When a Zn atom (bonded to 4 O; 3.26 Å from the defect) at interstitial H (charge -1; as H on metal; nearest metals Ga at 1.7 Å, Zn at 1.7 Å, Ga at 2.6 Å, Zn at 2.9 Å and Zn at 3.3 Å) in a-Ga-Zn-O (cation ratio Ga:Zn = 1:2) is calculated with DFT-r2SCAN (remark: such values missed their lab check; a learned potential made the glass; usually not the lowest form at this charge; the sign means little, as η is near 1), the ⁶⁷Zn NMR quadrupolar coupling parameter C_Q is -11.5 MHz and the quadrupolar asymmetry parameter η$_{Q}$ is 0.97. When CH$_{3}$OH(ads) → CH$_{2}$OH(ads) + H(ads) on Ir(111) at a Cl precoverage of 7.8 nm⁻² (1.03 nm² of surface per periodic cell) is calculated with optB88-vdW//rev-vdW-DF2 (remark: not checked against measurements; the layer rearranges into a higher form than its reference, and a lower one may exist; the search may have missed a lower arrangement of the layer), the ΔE$_{r}$ (each adsorbed species calculated separately) is 0.55 eV. When the pre-reaction complex of the gas-phase protolysis HfCl$_{2}$F$_{2}$ + HF → HfClF$_{3}$ + HCl (total electron spin 0) is calculated with ωB97M-V//ωB97X-D3(BJ) (remark: not checked against measurements), the relative enthalpy ΔH at 298 K (isolated reactants taken as zero) is -36.2 kJ mol⁻¹. When Li$_{Ga}$–Sn$_{Ga}$ in wurtzite GaN (charge -1, atom: Sn with 4 N at 1.99 to 2.09 Å, part of the defect) is calculated with PBEsol ΔSCF on r²SCAN geometries (remark: such values missed their lab check, which had only other elements), the Sn 3d BE shift referenced to the tin-on-gallium defect with charge +1 is -0.93 eV. We ran LAK on r²SCAN geometries on an O atom (bonded to 1 Ga and 3 Zn; 3.49 Å from the defect) at interstitial H (charge -1; as a hydroxyl; nearest metals Ga at 2.3 Å, Zn at 2.5 Å, In at 2.6 Å, In at 2.8 Å and Zn at 2.8 Å) in amorphous In-Ga-Zn-O (In:Ga:Zn = 3:1:2) (remark: such values missed their lab check; a learned potential made the glass; it may ionize in a larger cell; metals trap two of the electrons, and in HSE06 such forms are almost never as stable as charge +1) and found that its ¹⁷O quadrupole coupling constant (C_Q) is -3.10 MHz. We ran B2GP-PLYP-D3(BJ)//ωB97X-D3(BJ) on the gas-phase dissociative ionization e⁻ + TeMe(OSiMe3) → TeMe⁺ + OSiMe3 + 2 e⁻ (remark: not checked against measurements) and found that its thermodynamic energy threshold E$_{thr}$ at 0 K is 11.13 eV. We ran ωB97M-V/SMD//B3LYP-D4 on the first transition state in the aqueous cleavage of the Si-C bond of SiF3-C2H5 (a cluster model of a low-k film, as made or after a plasma) by F⁻ (3 further explicit waters, etchant at 1 mol/L, associative path; at this point: Si-F forms and Si-O forms) and found that its Si–C(leaving group) Wiberg bond index is 0.77, its IAO-derived charge of the silicon center is 1.92 e and its IAO charge on the leaving C is -0.74 e. We ran HSE06 ΔSCF on r²SCAN+rVV10 geometries on a C atom (in C12H29N3Ta; bonded to 2 H, N and C; one of 4 alike) of the adsorbed product of the step O-H* + Ta(NtBu)(NEt2)3 → O-Ta(NtBu)(NEt2)2* + HNEt2 on hydroxylated monoclinic HfO2(001), with 7.6 bridging OH per nm² (coverage 0.95 per nm²) (remark: its lab check passed, but had no case like this; the product may have lower forms) and found that its C 1s binding energy (referenced to the vacuum level of the adsorbate-free surface, calibrated to one measured line) is 290.37 eV. When interstitial O at the Σ5 (310)[001] symmetric tilt grain boundary in bcc Mo (one O atom per 0.31 nm² of boundary, pulled along its normal at 0 K with the lateral lattice held, 52-site bicrystal 5.2 Å across at its narrowest with boundaries 13 Å apart) is calculated with DFT-PBEsol (remark: not checked against measurements; the boundary with O gave way in part first, so it may depend much on the loading steps; too small to tell from the scatter between runs), the relative change in theoretical tensile strength from the clean GB is -6.7 %. When an In atom (bonded to 4 O; to 5 O without the defect; 2.47 Å from the defect) at an O vacancy (charge 0; the missing O was bonded to 4 In; nearest metals In at 2.0 Å, In at 2.1 Å, In at 2.5 Å, In at 2.7 Å and Ga at 3.4 Å) in amorphous In-Ga-Zn oxide (In:Ga:Zn = 4:1:1) is calculated with HSE06 on r²SCAN geometries (remark: such values missed their lab check, which had only other elements; a learned potential made the glass), the indium-115 quadrupolar coupling C_Q is -277 MHz. We ran DFT-r2SCAN on an extra O atom in amorphous Ru80P20 (in one cell, at the highest saddle of the easiest endless path, with nearby atoms Ru 1.95, Ru 2.00, Ru 2.03, Ru 2.06 Å away) (remark: a learned potential made the glass) and found that its Bader charge Q$_{B}$ of oxygen is -1.01 e, its O partial volume (approx.) is 10.2 Å³ and its largest displacement magnitude among host atoms (on Ru) is 0.45 Å. When the band of the rock of SiH2 bonded to two O (mixed with the bend of OH bonded to Ga and Si; one mode per cell) at the reacting site after the step O-SiH2(NHtBu)* + H2O → O-SiH2(OH)* + tBuNH2 (earlier: SiH2(NHtBu)2 binds at O-H and loses NHtBu as tBuNH2) on a-InGaZnO$_{4}$ surface at a coverage of 6.9 OH/nm² (cell covering 1.2 square nanometres) is calculated with r²SCAN+rVV10 (remark: one small patch, and a learned potential made the glass; the product may have lower forms), the contrib. of named motion to band is 41 %. When the etch step (*Ge)(*GeF)(*Si)SiF → the surface without it + SiF2(g) (SiF2 leaving, with its neighbour's F; once the site has reacted with 1 F2) on bare Si$_{0.5}$Ge$_{0.5}$(100) in the p(2×2) buckled-dimer reconstruction (computational cell spanning 1.22 nm² in the surface plane) is calculated with r²SCAN+rVV10 (remark: this method missed its lab check on barriers; for the first to leave a perfect terrace; it's only for a move to another site; one random arrangement of the alloy; the saddle may be that of another motion), the reaction barrier height is 2.89 eV, the reverse activation barrier measured from an intermediate state is 1.02 eV and the effective barrier (largest energy rise from an earlier to a later state along the pathway, including desorption) is 3.33 eV. When a gain peak (mostly the scissor of CH2 bonded to C and Zn) in the infrared difference spectrum (after less before, reacting groups only, field normal to the surface, 20 cm-1 line width) of the step O-SiMe3* + ZnEt2 → O-ZnEt* + SiMe3Et (earlier: SiMe3(NMe2) binds at O-H and loses NMe2 as HNMe2) on hydroxylated (0001) surface of α-Al$_{2}$O$_{3}$ at a bridging OH coverage of 15.3 nm⁻² (cell covering 1.4 square nanometres) is calculated with r²SCAN+rVV10 (remark: such values missed their lab check in r2SCAN+rVV10; the product may have lower forms), the harmonic frequency is 1447 cm^-1. We ran PBEsol on HSE06 geometries on Zr on Al's site in wurtzite AlN (P63mc) (charge 0, spin 1/2, about Cs symmetry, nucleus: Al with 4 N at 1.87 to 1.92 Å, 3.01 Å from the atom with the most spin) (remark: the isotropic part lacks core polarization) and found that its isotropic ²⁷Al HFCC is 32.6 MHz and its ²⁷Al dipolar hyperfine coupling b (A$_{∥}$ = a$_{iso}$ + 2b) is 0.29 MHz. When a Si$_{Cd}$ center in Mg$_{3}$CdTe$_{4}$ (P$\bar{4}$3m) (chemically ordered alloy) is calculated with G0W0 from r²SCAN + r²SCAN+rVV10 relaxation energies (remark: spin-orbit coupling matters here, and is left out; the host's gap may be too narrow; not converged with the cell's size; not checked against measurements), the transition level ε(+2/+1) measured from the VBM is 1.46 eV and the transition level ε(+1/0) measured from the VBM is 1.70 eV. When a hydroxyl's O at an O vacancy holding two H (charge +2) in a-In-Ga-O (cation ratio In:Ga = 3:1) is calculated with HSE06 ΔSCF on r²SCAN geometries (remark: a learned potential made the glass; without the cell's charged background, about 0.2 eV higher per unit of positive charge; some sites include a lasting rearrangement of the glass), the average O 1s chemical shift from the mean oxygen binding energy in the defect-free film (8 sites) is 1.70 eV, the shift in O 1s core-electron binding energy (ΔCEBE) from the O average of the film without defects, minimum of 8 sites is 1.14 eV, the E$_{b}$(O 1s, highest of 8 sites) − E$_{b}$(O 1s, defect-free film mean) is 2.42 eV, the O 1s XPS binding energy shift from the oxygen average of the defect-free film, mean of the 4 sites coordinated to 2 In and 1 Ga is 1.79 eV and the O 1s core-level shift (CLS) averaged over the 3 sites with 3 In as bonded neighbours and referenced to the mean O binding energy in the defect-free film is 1.57 eV. We ran HISS + transition-state theory with a kT/h prefactor on an In dangling bond (backed by two As and two O) near the Al$_{2}$O$_{3}$/In-terminated InAs(001) interface (1.0 Å into the InAs from interface 1, the upper cation-terminated (001) face of InAs against Al2O3, total charge 0, reaction: In• + HF → In-F + H) (remark: one path at one site in one model; the released atom ends up bonded, not free; an end point may not be fully relaxed; may include a change elsewhere in the stack; a carrier stays in the bands, so the reacting atoms have another charge; not checked against measurements) and found that its log10 of the ZPE-corrected reverse rate constant in s⁻¹ at 125 °C is 8.6 and its log10 of the ZPE-corrected reverse rate constant in s⁻¹ at 400 °C is 10.6. When Pt adatom on freestanding monolayer 1T-HfSe$_{2}$ is calculated with rev-vdW-DF2 (remark: such values missed their lab check), the transition level ε(0/-1) measured from the VBM is 0.65 eV, the transition level ε(0/-1) measured down from the CBM is -0.08 eV and the ε(0/-1) vs. vacuum is -5.04 eV. We ran r²SCAN+rVV10 on a surface Zn atom (bonded to 3 O, and to N of the adsorbate; 0.1 Å above the adsorbate-free surface's top heavy atom; one of 2 alike) beside the adsorbed product of the step SiH(NMe2)3 → SiH(NMe2)2* + NMe2* on wurtzite (B4) ZnO with a bare (10$\bar{1}$0) surface (adsorbed at an areal density of 0.75/nm²) (remark: the product may have lower forms) and found that its shortest Zn–O bond length is 1.92 Å, its largest bonded Zn–O distance is 2.06 Å and its substrate–adsorbate bond distance d(Zn–N) is 2.07 Å. When an O atom (of a hydroxyl; neighbours Ga at 1.90 Å (which has 4 O), Zn at 1.98 Å (4 O), Zn at 2.46 Å (3 O); H at 0.987 Å; 0.99 Å from the defect) at interstitial H (charge -1; as a hydroxyl; nearest metals Ga at 2.4 Å, Zn at 2.5 Å, Zn at 2.6 Å, Zn at 2.6 Å and Ga at 2.7 Å) in a-Ga-Zn-O (cation ratio Ga:Zn = 2:1) is calculated with DFT-r2SCAN (remark: such values missed their lab check; a learned potential made the glass; metals trap two of the electrons; includes a lasting rearrangement of the glass), the ¹⁷O quadrupole coupling constant (C_Q) is -5.40 MHz and the quadrupolar asymmetry parameter η$_{Q}$ is 0.68. When an O vacancy with added H near the interface of amorphous La2O3 on amorphous SiO2 (0.5 Å into the amorphous La2O3 from interface 1) is calculated with DFT-HSE06 (remark: one site in one model; includes a wider rearrangement of the stack; not checked against measurements), the E$_{b}$(H) referenced to H interstitial 3.5 Å inside a-SiO$_{2}$, bound > 0, E$_{F}$ = E$_{C}$ of a-La$_{2}$O$_{3}$ is 0.61 eV. We ran TASK on Ga_Al point defect close to the interface of amorphous Al$_{2}$O$_{3}$ on amorphous InGa$_{3}$Zn$_{2}$O$_{8}$ (site in the amorphous Al$_{2}$O$_{3}$ film, 4.8 Å off interface 2, CN = 5 (O)) (remark: one site in one model; shallow levels aren't counted) and found that its stable charge state q for any E$_{F}$ in the a-InGa$_{3}$Zn$_{2}$O$_{8}$ gap is 0.00 e. When the gas-phase dissociative ionization e⁻ + BPhCl2 → BPhCl + Cl⁺ + 2 e⁻ is calculated with r²SCAN-D4//ωB97X-D3(BJ) (remark: not checked against measurements), the thermodynamic energy threshold E$_{thr}$ at 0 K is 18.13 eV. We ran r²SCAN+rVV10 on the reaction Ge-Se + H2O → Ge-OH + H-Se of one molecule with one Ge-Se bond in a-GeSe$_{2}$ (before the molecule arrives, at one 2.34 Å bond selected for its low-energy transition state, attacked Ge coordinated to 4 Se, leaving Se to 2 Ge at 103° to that bond) (remark: a learned potential made the glass) and found that its attacked-Ge Bader charge is 1.00 e and its QTAIM charge of the leaving Se atom is -0.48 e. We ran DFT-r2SCAN on In substituting for Ti in amorphous Ti$_{42}$Si$_{8}$N$_{50}$ (arithmetic mean over sites) (remark: not checked against measurements; a learned potential made the glass) and found that its formation energy of the substitutional atom, bulk In and Ti references is 3.82 eV. We ran ωB97M-V//ωB97X-D3(BJ) on the reactant-side complex on the gas-phase abstraction pathway from IrH(CO)$_{4}$ + O to Ir(CO)$_{4}$ + OH (total spin 1) (remark: not checked against measurements; strong spin-orbit coupling is left out) and found that its relative enthalpy ΔH at 298 K (isolated reactants taken as zero) is -25.7 kJ mol⁻¹. When an O atom (of a hydroxyl; neighbours In at 2.20 Å (which has 5 O), Zn at 2.27 Å (4 O), In at 2.49 Å (6 O); H at 0.977 Å; 0.98 Å from the defect) at interstitial H (charge +1; as a hydroxyl; nearest metals Zn at 2.6 Å, In at 2.6 Å, In at 2.6 Å, Zn at 3.0 Å and Ga at 3.0 Å) in amorphous In-Ga-Zn-O (In:Ga:Zn = 2:1:1) (broadening width 1 eV, energies corrected to reproduce the experimental peak in ZnO) is calculated with LAK with a full core hole on r²SCAN geometries (remark: not checked against measurements; a learned potential made the glass), the cross section at the 1st of 2 maxima in the O K-edge NEXAFS spectrum is 1.31 Mb and the O K-edge absorption cross section at the 2nd of 2 peaks is 1.01 Mb. When interstitial O in PtSi (Pnma) is calculated with LAK + defect scattering theory (remark: not checked against measurements; the crystal distorts easily, so it may depend on the cell; may depend on the cell's size; another form has nearly the same energy), the Δρ$_{0}$,avg/c in the dilute limit is 40.9 μΩ cm per at.%. When a freestanding (101)-oriented tetragonal ZrO$_{2}$ (P42/nmc) thin film with a thickness of 6 cation layers (indexed on a 3.6 × 3.6 × 5.2 Å cell, clean, co-doped with 1 Ta for Zr and 1 N for O per 45 Å² cell in the outermost cation layer) is calculated with r²SCAN+rVV10 (remark: not checked against measurements; the k-mesh can miss a band edge), the ionization potential (IP) at the face nearest the dopants is 6.82 eV, the ionization energy at the surface far from the dopants is 6.92 eV, the electron affinity of the surface near the dopants is 2.82 eV, the electron affinity E$_{ea}$ of the film face away from the dopants is 2.91 eV and the theoretical VBM–CBM gap (counting any surface states) is 4.00 eV. When the band of the rock of CH3 bonded to N (the 2nd highest in wavenumber of 3 such; one mode per cell) at the reacting site before the step SiMe3* → SiMe2* + Me* (earlier: SiMe3(NMe2) dissociates at its bond to NMe2) on bare Al(111) surface (cell covering 1.1 square nanometres) is calculated with DFT-PBEsol (remark: such values missed their lab check in r2SCAN+rVV10), the harmonic frequency is 1105 cm^-1. When the band of the O-H stretch of weakly hydrogen-bonded OH bonded to Si (the higher in wavenumber of 2 such; 2 modes per cell) at the reacting site before the step O-H* + Ru(EtCp)(dmpd) → O-Ru(dmpd)* + EtCpH (dmpd = 2,4-dimethylpentadienyl) on (101)-oriented alpha-cristobalite SiO$_{2}$ with 4.9 Q3 Si-OH surface sites per nm² (cell covering 1.6 square nanometres) is calculated with DFT-PBEsol (remark: not checked against measurements), the I$_{IR}$ per cell (E ⊥ surface) is 3.4 km/mol.